Ca₂Hg (Pnma) was studied in r²SCAN, where its formation energy from the elements equals -0.46 eV/atom. Experiment gives Ca2Hg (Pnma) a formation enthalpy of -120 kJ/mol (298 K, Knudsen effusion mass spectrometry).
Within r²SCAN, Alᵢ in ScIrO₄ (P2₁/c) is found to have a ΔV on adding one Al atom of 7.8 Å^3 and a difference in total cell magnetic moment (with minus without one interstitial Al atom) of 0.99 μ_B.
a Ca₅UN₅(010) slab (C2/m) was studied in r2SCAN+rVV10, where its surface energy per unit area equals 0.86 J/m2.
TcAlGe (I4mm) was studied in r²SCAN, where its computed energy band gap equals 0.47 eV.